Calculated properties

| compound | space group | functional | energy above the ground-state hull [meV atom⁻¹] | crystal binding energy relative to isolated atoms [eV/atom] | calculated density [g/cm³] |
|---|---|---|---|---|---|
| monoclinic Ba₂B₅O₁₀H | P2₁/c | r²SCAN | 0.0 | 6.39 | 3.85 |